Computed values

Y adatom on a free-standing 1H-MoTe<sub>2</sub> monolayer containing a single top-layer Te vacancy (where it lands from above, in a periodic sheet of 62 atoms) was studied in r²SCAN+rVV10, where its highest occupied molecular orbital (HOMO) energy with respect to the vacuum on the atom's side of the sheet equals -4.47 eV and its lowest unoccupied eigenvalue aligned to the electrostatic vacuum potential on the atom's side equals -3.94 eV.
Interstitial H (H<sub>i</sub>) in zircon (ZrSiO<sub>4</sub>) (net spin 1 μB at charge 0 and 0 μB at charge -1, in a metastable form at charge 0) was studied in DD-r²SCAN (remark: one charge is never the lowest (negative U); one vibration describes it poorly; such barriers missed their lab check, and real ones can be far lower), where its classical barrier for electron capture at charge state 0 (configuration-coordinate diagram) equals 0.08 eV, its Marcus electron-capture barrier, q = 0 equals 0.14 eV, its E<sub>b</sub>,p (classical, CC diagram, q = -1 before capture) equals 1.27 eV and its nonradiative hole capture barrier in the Marcus approximation, charge state -1 before capture equals 0.32 eV.
Within PBEsol on HSE06 geometries, Pt on Ti's site in rutile TiO2 [P42/mnm] (charge -1, spin 1/2, about D2h symmetry, nucleus: O with 2 Ti at 1.91 to 1.95 Å and 1 Pt at 2.02 Å, 2.02 Å from the atom with the most spin, mean of 4 alike) is found to have an isotropic ¹⁷O hyperfine constant A<sub>iso</sub> of -10.7 MHz, an electron–nuclear dipolar coupling constant T for ¹⁷O (A∥ = A<sub>iso</sub> + 2T) of -1.12 MHz, a ¹⁷O quadrupolar coupling constant C<sub>Q</sub> of -6.04 MHz and an integrated spin magnetization in the atom's Voronoi volume of 0.008 electrons.
C on the Si site adjacent to C on the Si site (C<sub>Si</sub>–C<sub>Si</sub>) in 4H-silicon carbide [P6<sub>3</sub>mc] (4H polytype, charge +1, spin 1/2, on the quasi-cubic site of Si and the quasi-cubic site of Si, about C1 symmetry, nucleus: C with 3 C at 1.52 to 1.53 Å, part of the defect, 2.73 Å from the atom with the most spin) was studied in DFT-HSE06, where its principal ¹³C hyperfine coupling constant of smallest magnitude equals 5.31 MHz, its principal ¹³C hyperfine coupling constant of intermediate magnitude equals 10.2 MHz, its A(¹³C) principal value (largest in magnitude) equals 10.4 MHz and its core-polarization contribution to the ¹³C isotropic hyperfine coupling constant equals 3.48 MHz.
Pd in place of one Rh atom 4.3 Å below the Al/Rh-terminated RhAl(110) surface was studied in rev-vdW-DF2 (remark: this method missed its lab check on pure metals), where its Pd_Rh defect formation energy with chemical potentials from solid Pd and solid Rh equals 0.55 eV.
Within binary-encounter-Bethe (BEB) theory on G0W0 levels//ωB97X-D3(BJ), gaseous SiFBr3 (name: tribromofluorosilane) (remark: not checked against measurements) is found to have an electron-impact ionization rate constant (Maxwellian EEDF, T<sub>e</sub> = 2 eV) of 3.2e-16 m³/s, an electron-impact ionization rate constant (Maxwellian EEDF, T<sub>e</sub> = 3 eV) of 3.1e-15 m³/s, an electron-impact ionization rate constant (Maxwellian EEDF, T<sub>e</sub> = 5 eV) of 2.1e-14 m³/s and an electron-impact ionization rate constant (Maxwellian EEDF, T<sub>e</sub> = 10 eV) of 1.1e-13 m³/s.
A Zn atom (bonded to 4 O; 2.56 Å from the defect) at interstitial H (charge -1; as a hydroxyl; nearest metals Zn at 2.5 Å, Zn at 2.6 Å, Zn at 2.6 Å, Zn at 2.6 Å and In at 2.7 Å) in amorphous In-Ga-Zn-O (In:Ga:Zn = 1:1:2) was studied in LAK on r²SCAN geometries (remark: such values missed their lab check; a learned potential made the glass; it may ionize in a larger cell; metals trap two of the electrons, and in HSE06 such forms are almost never as stable as charge +1; includes a lasting rearrangement of the glass), where its C_Q(⁶⁷Zn) equals 27.6 MHz.
the gas-phase insertion Mo((CH3)3CN)2Cl2 + SiCl2 → Mo((CH3)3CN)2(SiCl3)Cl was studied in ωB97X-D3(BJ), where its q(Mo) (Hirshfeld, product) equals 0.59 e and its q(Si) (Hirshfeld, product) equals 0.20 e.
Within HISS, an O-vacancy defect close to the Al<sub>2</sub>O<sub>3</sub>-on-GaAs(001) interface (GaAs termination: Ga) (0.1 Å into the amorphous Al2O3 from interface 2, the lower cation-terminated (001) face of GaAs against Al2O3, at a site bonded to 1 Al + 2 Ga, Fermi level at the VBM of GaAs, against O2 molecules) (remark: one site in one model; not checked against measurements) is found to have a formation energy of the +1 charge state of 4.48 eV, a formation energy of the 0 charge state of 4.36 eV, a formation energy of the -1 charge state of 6.43 eV and a formation energy of the -2 charge state of 8.25 eV.
Zn_Hf near the a-HfO<sub>2</sub>/a-InGaZnO<sub>4</sub> interface (2.6 Å into the amorphous HfO2 from interface 2, at a site bonded to 6 O) was studied in DFT-HSE06 (remark: one site in one model; shallow levels aren't counted; includes a wider rearrangement of the stack), where its stable charge state at the VBM of amorphous InGaZnO<sub>4</sub> equals 2 e and its stable charge state at the CBM of amorphous InGaZnO<sub>4</sub> equals -2 e.
Within LAK on r²SCAN geometries, an O atom (bonded to 2 In and 1 Ga; 3.74 Å from the defect) at an O vacancy holding two H (charge +2; as one H on metal and a hydroxyl; the missing O was bonded to 2 In and 1 Ga; nearest metals Ga at 1.9 Å, In at 2.3 Å, In at 2.4 Å, In at 3.4 Å and Ga at 3.5 Å) in amorphous In-Ga oxide (In:Ga = 1:2) (remark: such values missed their lab check; a learned potential made the glass; includes a lasting rearrangement of the glass) is found to have a NQCC C_Q for ¹⁷O of 4.55 MHz.
Within DFT-r2SCAN, a C atom occupying a P lattice site adjacent to a vacant P site (C<sub>P</sub>–Va<sub>P</sub>) in zinc-blende indium phosphide (charge 0, C1 symmetry, local vibrational mode: the 2nd highest of 3) is found to have a KE(defect C)/KE(mode) of 0.95, a fraction of the mode's kinetic energy on one In atom 2.24 Å from the defect C atom of 0.02 and an angle between ⟨110⟩ and the displacement of the defect C atom of 5 degrees.
Within DD-PBE0 on HSE06 geometries, a Mn atom occupying a Ga lattice site adjacent to a Sc atom occupying a Ga lattice site (Mn<sub>Ga</sub>–Sc<sub>Ga</sub>) in alpha-gallium nitride (charge -1, spin 5/2, about Cs symmetry, nucleus: Sc with 4 N at 2.02 to 2.07 Å, part of the defect, 3.2 Å from the atom with the most spin) is found to have an integrated spin magnetization in the atom's Voronoi volume of 0.024 electrons.
An In atom occupying a Sn lattice site adjacent to an In atom occupying a Sn lattice site (In<sub>Sn</sub>–In<sub>Sn</sub>) in cassiterite (tin dioxide) (charge 0, spin 1, about Cs symmetry, nucleus: Sn with 6 O at 2.05 to 2.08 Å, 7.4 Å from the atom with the most spin, mean of 2 alike) was studied in r²SCAN on HSE06 geometries, where its integrated spin magnetization in the atom's Voronoi volume equals 0.000 electrons.
Within DFT-PBEsol, bulk diffusion of Ti in fcc Rh (remark: the same calculation in r2SCAN missed its lab check) is found to have a substitutional Ti energy relative to the most stable Ti site there of 0.00 eV and an energy of the Ti_Rh–v_Rh pair above the most favourable Ti configuration there of 1.97 eV.
V_Ga close to the coherent Al<sub>0.25</sub>Ga<sub>0.75</sub>N/GaN(0001) heterointerface, Al<sub>0.25</sub>Ga<sub>0.75</sub>N strained to GaN (1.6 Å into the Al0.25Ga0.75N from interface 1, the Ga face, (0001), of GaN against Al0.25Ga0.75N, at a site bonded to 4 N) was studied in TASK (remark: one site in one model; one charge is only metastable; the defect moves or rebonds away from this site; a broken-symmetry spin state; the same calculation in HSE06 missed its lab check), where its E<sub>t</sub> − E<sub>v</sub> (+2/+1), GaN equals -0.11 eV.
A Mg atom occupying a Si lattice site adjacent to a Zr atom occupying a Si lattice site (Mg<sub>Si</sub>–Zr<sub>Si</sub>) in α-quartz silica [P3<sub>2</sub>21] (charge -2, atom: O with 1 Zr at 1.84 Å and 1 Mg at 1.92 Å, 1.8 Å from the defect) was studied in DFT-r2SCAN, where its ground-state partial charge on oxygen from Bader analysis equals -1.27 e and its change in O Bader charge relative to the perfect crystal equals 0.35 e.
A surface Ge atom (bonded to H and 2 Ge, and to F of the adsorbate; 1.6 Å below the adsorbate-free surface's top heavy atom) beside reacted ClF3 (split into ClF (with no bond to the surface) and 2 × F (on Ge)) on germanium (100) surface (2×1) whose dimers each carry one hydrogen atom and one OH group, with all the groups on the same side of the row (coverage 0.78 per nm²) was studied in r²SCAN on r²SCAN+rVV10 geometries (remark: other products may be lower), where its initial-state Bader charge of Ge (no core hole) equals 0.99 e and its net Bader charge of the core-ionized germanium atom, core-hole charge included equals 0.86 e.
polar orthorhombic (Pca21) Hf<sub>0.5</sub>Zr<sub>0.5</sub>O<sub>2</sub> with Sr on 3.12% of the cation sites and compensating vacancies on 1.56% of the O sites ((001) film at +3% biaxial strain, one quasi-random Zr16Hf15SrO63 cell, uniform polarization reversal with the polar and spacer layers swapping roles) was studied in r²SCAN+rVV10, where its transition-state volume per cation equals 35.40 Å³ and its theoretical energy gap (at the transition state) equals 3.94 eV.
Within LAK with a full core hole on r²SCAN geometries, an O atom (neighbours Ga at 1.87 Å (which has 4 O), Ga at 1.89 Å (4 O), Ga at 1.95 Å (5 O)) in amorphous Ga-Zn mixed oxide with a molar Ga-to-Zn ratio of 2:1 (defect-free, quenched sample 4, 1 eV broadening, energy scale calibrated to ZnO's measured peak) (remark: such values missed their lab check; a learned potential made the glass) is found to have a photon energy at which the O K-edge absorption cross section first reaches 0.25 Mb of 532.81 eV, an O K-edge XAS centroid (528–548 eV) of 538.59 eV, a 1st peak energy in O K-XANES (of 2 peaks) of 534.7 eV and a position of the 2nd of 2 oxygen K-edge absorption peaks of 537.4 eV.
the gas-phase dissociative ionization e⁻ + TiCl3(SMe) → TiCl3 + SMe⁺ (rearranged) + 2 e⁻ was studied in ωB97M-V//ωB97X-D3(BJ) (remark: not checked against measurements; unsure, as CCSD(T) disagrees), where its thermodynamic threshold (T = 0 K) equals 10.28 eV.
Within DFT-r2SCAN, a vacant Al site (Va<sub>Al</sub>) in rhombohedral LAO (net spin 1 μB at charge -2 and 0 μB at charge -3) (remark: one charge is never the lowest (negative U); from an extrapolated curve; such barriers missed their lab check, and real ones can be far lower) is found to have an E<sub>b</sub>,p (classical, CC diagram, q = -3 before capture) of 0.00 eV and a nonradiative hole capture barrier in the Marcus approximation, charge state -3 before capture of 0.00 eV.
Within DD-RSH-CAM, a Ge atom occupying a Te lattice site (Ge<sub>Te</sub>) in zinc-blende cadmium telluride [F-43m] is found to have a ZPL of the conduction-band-to-defect transition (initial charge state 0) of 1.00 eV.
An O atom (bonded to 1 In and 3 Ga; to 1 In and 2 Ga without the defect; 3.67 Å from the defect) at an O vacancy holding one H (charge -1; as H on metal; the missing O was bonded to 1 In, 2 Ga and 1 Zn; nearest metals Ga at 1.6 Å, Ga at 1.8 Å, Zn at 2.5 Å, In at 2.8 Å and Ga at 3.3 Å) in amorphous In-Ga-Zn oxide (In:Ga:Zn = 2:3:1) was studied in HSE06 on r²SCAN geometries (remark: such values missed their lab check; a learned potential made the glass; metals trap two of the electrons, and in HSE06 such forms are almost never as stable as charge +1), where its NQCC C_Q for ¹⁷O equals -1.72 MHz.
Interstitial Au in Ga3AlP4 [P-43m] (an ordered alloy) was studied in DFT-r2SCAN, where its gold Bader net charge at a total defect charge of +1 equals -0.41 e and its gold Bader net charge at a total defect charge of -1 equals -0.33 e.
acetic acid adsorbed on fluorinated rutile GeO2(110), with 5.6 terminal F and 5.6 bridging F per nm² (coverage 0.93 per nm², intact) was studied in r²SCAN+rVV10 (remark: not checked against measurements; depends on the slab's thickness; at best metastable, as a reacted form is lower in r2SCAN+rVV10), where its adsorbate binding energy E<sub>b</sub> (more negative = stronger binding) equals -0.50 eV.
Within r²SCAN molecular dynamics, a recoiling Al atom in AlSb [F-43m] (bonded to 4 Sb, 144-atom cell at 0 K, kicked along [-1 1 0.2], 43° from pointing at a bonded neighbour, on a line that passes 0.6 Å from the Al atom 4.3 Å ahead) (remark: not checked against measurements; from the kinematics of one head-on collision with a free atom) is found to have a threshold H ion energy for any lasting displacement damage of 68.6 eV, a threshold He ion energy for any lasting displacement damage of 21.2 eV, a threshold B ion energy for any lasting displacement damage of 11.7 eV, a threshold F ion energy for any lasting displacement damage of 9.82 eV, a threshold Ar ion energy for any lasting displacement damage of 9.89 eV and a threshold As ion energy for any lasting displacement damage of 12.2 eV.
The ligand transfer F* + SiCl2(CH3)2 → Cl* + SiFCl(CH3)2, which hands Cl to a top In atom (originally bonded to 3 O and 3 F) on fluorinated In<sub>2</sub>O<sub>3</sub>(111) surface of the bixbyite phase at a F coverage of 3.4 nm⁻² (1.78 nm² cell) was studied in RPBE//r²SCAN+rVV10 (remark: r2SCAN+rVV10 missed its lab check on barriers; the reagent may bind far more strongly at the surface's O), where its intrinsic activation energy (relative to the adsorbed reactant) equals 1.32 eV.
Within rev-vdW-DF2, solid Os(cod)(C7H7F) (C7H7F has SMILES Cc1ccc(F)cc1) (molecular crystal, space group P21/c, 4 formula units per primitive cell, hypothetical packing copied from the Ru analogue, an ordered model of a disordered crystal) (remark: this method missed its lab check on differences between like compounds) is found to have a zero-point energy difference (gas − solid) of -3.3 kJ mol⁻¹.
A surface Al atom (bonded to 9 Al, and to Cl of the adsorbate; 0.2 Å above the adsorbate-free surface's top heavy atom) beside the adsorbed product of the step SiH2Cl* → SiH2* + Cl* (earlier: SiH2Cl2 dissociates at its bond to Cl) on bare Al(111) (coverage 0.91 per nm²) was studied in r²SCAN ΔSCF on r²SCAN+rVV10 geometries (remark: its lab check passed, but had no case like this; the product may have lower forms), where its Al 2p3/2 binding energy (referenced to the Fermi level, calibrated to one measured line) equals 73.01 eV, its E<sub>B</sub>(Al 2p3/2) − E<sub>B</sub>(substrate Al 2p3/2) equals 0.36 eV, its Al 2p3/2 core-level shift excluding final-state screening, relative to the same line of the substrate equals 0.29 eV and its final-state component of the Al 2p3/2 CLS (referenced to the substrate line) equals 0.07 eV.
Within DFT-r2SCAN, an O atom (bonded to 1 In and 3 Zn; 2.75 Å from the defect) at an O vacancy (charge +2; the missing O was bonded to 1 Ga and 2 Zn; nearest metals Zn at 2.1 Å, Zn at 2.3 Å, Ga at 2.9 Å, Zn at 3.1 Å and Zn at 3.2 Å) in amorphous In-Ga-Zn oxide (In:Ga:Zn = 1:1:4) (remark: such values missed their lab check; a learned potential made the glass) is found to have a NQCC C_Q for ¹⁷O of -0.99 MHz and a quadrupole asymmetry parameter η of 0.58.
aniline adsorbed on Cu(100), with half a layer of Cl in fourfold hollows (c(2×2)) (coverage 0.99 per nm², intact) was studied in r²SCAN+rVV10 (remark: not checked against measurements), where its adsorbate binding energy E<sub>b</sub> (more negative = stronger binding) equals -0.52 eV.